First-principles data

* fluorinated (-111) facet of m-HfO2 carrying 18.3 F per nm², one impact of a neutral 25 eV Ar atom, incident along the normal, aimed at a point 0.1 Å from the middle of the widest gap between the top atoms, on a line that passes 1.73 Å from F 1.0 Å above the top and 1.85 Å from F 0.3 Å above the top, slab at 0 K: r²SCAN molecular dynamics (remark: one trajectory, not a mean) largest kinetic energy acquired by a recoiling F atom of the target 2.70 eV
* rearranged form of amorphous SiO2 with F, one impact of a neutral 5 eV Cl atom, incident along the normal, aimed at a point 0.1 Å from the highest Si atom, on a line that passes 0.89 Å from F 0.8 Å above the top and 0.10 Å from Si 0.4 Å below the top, slab at 0 K: r²SCAN molecular dynamics (remark: one trajectory, not a mean; a learned potential made the glass) largest kinetic energy acquired by a recoiling F atom of the target 2.27 eV